{"compound": "hydroxylated MgO(111) with 13.1 bridging OH/nm², plus 8.7 adsorbed HF/nm²", "system": "removal of one surface atom as MgF2(g), surface unit cell of 0.92 nm²", "method": "RPBE//r²SCAN+rVV10", "remark": "not checked against measurements; a rebuilt layer, which a real surface needn't reach; an upper bound", "minimum removal energy over the sites sampled, any ligands coming from the surface [eV]": 5.35}
{"compound": "Si(111), with one H on each top Si atom, after replacing 5.2 H per nm² by Br", "system": "removal of one surface atom as SiBr(g), 1.15 nm² cell", "method": "HSE06//r²SCAN+rVV10", "remark": "not checked against measurements; an upper bound", "minimum removal energy over the sites sampled, any ligands coming from the surface [eV]": 6.09}
{"compound": "Al(100) surface carrying 9.4 adsorbed fluorine atoms per nm², with no termination before adsorption", "system": "removal of one surface atom as AlF(g), surface unit cell of 1.27 nm²", "method": "rev-vdW-DF2//r²SCAN+rVV10", "remark": "not checked against measurements; a rebuilt layer, which a real surface needn't reach; an upper bound", "minimum removal energy over the sites sampled, any ligands coming from the surface [eV]": 2.24}
{"compound": "initially bare monoclinic HfO2(-111), after replacing 6.9 O per nm² by 2 Br each", "system": "removal of one surface atom as HfBr4(g), 1.31 nm² cell", "method": "RPBE//r²SCAN+rVV10", "remark": "not checked against measurements; a rebuilt layer, which a real surface needn't reach; an upper bound", "minimum removal energy over the sites sampled, any ligands coming from the surface [eV]": -1.53}
{"compound": "Cu(111) surface carrying 18.2 adsorbed hydrogen atoms per nm², with no termination before adsorption", "system": "removal of one surface atom as CuH(g), surface unit cell of 0.66 nm²", "method": "r²SCAN+rVV10", "remark": "not checked against measurements; an upper bound", "minimum removal energy over the sites sampled, any ligands coming from the surface [eV]": 4.54}
{"compound": "Ir(111) surface carrying 1.3 adsorbed sulfur atoms per nm², with no termination before adsorption", "system": "removal of one surface atom as Ir(g), surface unit cell of 0.76 nm²", "method": "RPBE//r²SCAN+rVV10", "remark": "not checked against measurements; an upper bound", "minimum removal energy over the sites sampled, any ligands coming from the surface [eV]": 8.36}
{"compound": "initially bare InP(110), after adsorbing 2.7 Cl per nm²", "system": "removal of one surface atom as InCl(g), 1.47 nm² cell", "method": "RPBE//r²SCAN+rVV10", "remark": "not checked against measurements; a rebuilt layer, which a real surface needn't reach; an upper bound", "minimum removal energy over the sites sampled, any ligands coming from the surface [eV]": 1.28}
{"compound": "initially bare Ru(0001), after adsorbing 11.9 Cl per nm²", "system": "removal of one surface atom as RuCl(g), 0.76 nm² cell", "method": "r²SCAN+rVV10", "remark": "not checked against measurements; an upper bound", "minimum removal energy over the sites sampled, any ligands coming from the surface [eV]": 6.92}
{"compound": "rearranged form of amorphous InGaZnO4 with OH, after replacing 5.2 OH per nm² by F", "system": "removal of one surface atom as InF3(g), 1.16 nm² cell", "method": "HSE06//r²SCAN+rVV10", "remark": "not checked against measurements; an upper bound; one patch of a glass that a learned potential made", "minimum removal energy over the sites sampled, any ligands coming from the surface [eV]": 4.41}
{"compound": "initially bare α-Al2O3(0001), after adsorbing 10.2 HBr per nm²", "system": "removal of one surface atom as H2O(g), 1.37 nm² cell", "method": "rev-vdW-DF2//r²SCAN+rVV10", "remark": "not checked against measurements; a rebuilt layer, which a real surface needn't reach; an upper bound", "minimum removal energy over the sites sampled, any ligands coming from the surface [eV]": 0.81}
{"compound": "initially clean wurtzite ZnO(10-10) surface after adsorption of 3.0 HCl molecules per nm²", "system": "removal of one surface atom as ZnCl2(g), surface unit cell of 1.34 nm²", "method": "RPBE//r²SCAN+rVV10", "remark": "not checked against measurements; an upper bound", "minimum removal energy over the sites sampled, any ligands coming from the surface [eV]": 1.99}
{"compound": "Mo(100) surface carrying 30.3 adsorbed fluorine atoms per nm², with no termination before adsorption", "system": "removal of one surface atom as MoF4(g), surface unit cell of 0.79 nm²", "method": "RPBE//r²SCAN+rVV10", "remark": "not checked against measurements; a rebuilt layer, which a real surface needn't reach; an upper bound; its electronic state is in doubt; r2SCAN+rVV10's magnetism here may be an artefact", "minimum removal energy over the sites sampled, any ligands coming from the surface [eV]": 0.67}
{"compound": "Si0.5Ge0.5(100)-(2×1), with one Cl on each dimer atom, after adsorbing 1.6 O per nm²", "system": "removal of one surface atom as SiO(g), 1.23 nm² cell", "method": "rev-vdW-DF2//r²SCAN+rVV10", "remark": "not checked against measurements; a rebuilt layer, which a real surface needn't reach; an upper bound; one random arrangement of the alloy", "minimum removal energy over the sites sampled, any ligands coming from the surface [eV]": 3.85}
{"compound": "initially bare (100) surface of TiN after N→O exchange of 11.2 per nm²", "system": "removal of one surface atom as TiO2(g), surface unit cell of 0.71 nm²", "method": "rev-vdW-DF2//r²SCAN+rVV10", "remark": "not checked against measurements; an upper bound; the slab may be too thin", "minimum removal energy over the sites sampled, any ligands coming from the surface [eV]": 8.49}
{"compound": "fluorinated rutile SnO2(110) with 4.7 terminal F/nm² and 4.7 bridging F/nm², plus 4.7 adsorbed HF/nm²", "system": "removal of one surface atom as H2O(g), surface unit cell of 1.29 nm²", "method": "RPBE//r²SCAN+rVV10", "remark": "not checked against measurements; a rebuilt layer, which a real surface needn't reach; an upper bound; sensitive to the slab's thickness", "minimum removal energy over the sites sampled, any ligands coming from the surface [eV]": 0.54}
{"compound": "initially bare Ag(111), after adsorbing 10.4 Cl per nm²", "system": "removal of one surface atom as Ag(g), 0.86 nm² cell", "method": "RPBE//r²SCAN+rVV10", "remark": "not checked against measurements; a rebuilt layer, which a real surface needn't reach; an upper bound", "minimum removal energy over the sites sampled, any ligands coming from the surface [eV]": 2.08}
{"compound": "hydroxylated β-Ga2O3(010), with 5.8 terminal OH and 5.8 bridging OH per nm², after adsorbing 0.7 HCl per nm²", "system": "removal of one surface atom as H2O(g), 1.37 nm² cell", "method": "rev-vdW-DF2//r²SCAN+rVV10", "remark": "not checked against measurements; an upper bound", "minimum removal energy over the sites sampled, any ligands coming from the surface [eV]": 0.83}
{"compound": "HF adsorbed at 3.4 nm⁻² on fluorinated bixbyite In2O3(111) bearing 3.4 bridge-bonded F per nm²", "system": "removal of one surface atom as InF3(g), surface unit cell of 1.78 nm²", "method": "RPBE//r²SCAN+rVV10", "remark": "not checked against measurements; a rebuilt layer, which a real surface needn't reach; an upper bound", "minimum removal energy over the sites sampled, any ligands coming from the surface [eV]": 2.04}
{"compound": "α-quartz SiO2(0001) with 9.7 geminal silanols per nm², after replacing 9.7 OH per nm² by F", "system": "removal of one surface atom as SiF4(g), surface unit cell of 1.44 nm²", "method": "rev-vdW-DF2//r²SCAN+rVV10", "remark": "not checked against measurements; an upper bound", "minimum removal energy over the sites sampled, any ligands coming from the surface [eV]": 5.58}
{"compound": "4H-SiC(0001), with one H on each top Si atom, after adsorbing 2.0 H per nm²", "system": "removal of one surface atom as CH4(g), surface unit cell of 0.98 nm²", "method": "RPBE//r²SCAN+rVV10", "remark": "not checked against measurements; a rebuilt layer, which a real surface needn't reach; an upper bound; on the hexagonally stacked one of this polytype's two terraces", "minimum removal energy over the sites sampled, any ligands coming from the surface [eV]": 2.08}
{"compound": "initially bare GaAs(110), after adsorbing 1.5 Cl per nm²", "system": "removal of one surface atom as GaCl(g), 1.35 nm² cell", "method": "r²SCAN+rVV10", "remark": "not checked against measurements; an upper bound", "minimum removal energy over the sites sampled, any ligands coming from the surface [eV]": 2.71}
{"compound": "AlN(10-10), with one F on each top Al and one H on each top N, after adsorbing 6.5 HF per nm²", "system": "removal of one surface atom as AlF3(g), 0.93 nm² cell", "method": "RPBE//r²SCAN+rVV10", "remark": "not checked against measurements; a rebuilt layer, which a real surface needn't reach; an upper bound", "minimum removal energy over the sites sampled, any ligands coming from the surface [eV]": 1.99}
{"compound": "initially clean NiAl(110) after adsorption of 17.3 Cl atoms per nm²", "system": "removal of one surface atom as AlCl3(g), surface unit cell of 0.92 nm²", "method": "rev-vdW-DF2//r²SCAN+rVV10", "remark": "not checked against measurements; a rebuilt layer, which a real surface needn't reach; an upper bound; r2SCAN+rVV10's magnetism here may be an artefact", "minimum removal energy over the sites sampled, any ligands coming from the surface [eV]": 0.66}
{"compound": "initially bare bixbyite Y2O3(111), after adsorbing 9.3 HCl per nm²", "system": "removal of one surface atom as H2O(g), 1.94 nm² cell", "method": "r²SCAN+rVV10", "remark": "not checked against measurements; a rebuilt layer, which a real surface needn't reach; an upper bound", "minimum removal energy over the sites sampled, any ligands coming from the surface [eV]": 0.75}